Computed values

PBE+D3(BJ) run on ordered Cs0.5K0.5Br (P-3m1, trigonal), (11-20) surface plane, 9.4 Å thick layer finished: E_vac − E_CBM = 1.67 eV
DFT-PBEsol run on M'-type yttrium orthotantalate, Zr atom occupying a Ta lattice site (Zr(Ta)), site fraction 1/4 finished: ΔE_sub = 1.25 eV
PET-MAD-S 1.6 (machine-learned potential) run on ordered Cd0.5Zn0.5Se (P3m1, trigonal), (11-20) surface plane, 6.2 Å thick layer finished: surface energy per unit area = 0.35 J/m2
r2SCAN+rVV10 run on indium(II) telluride (InTe) (P63/mmc, hexagonal), Pb atom occupying an In lattice site (Pb(In)), site fraction 1/16 (remark: doubtful: it includes the strain energy of another functional's geometry) finished: ΔE_sub = 1.11 eV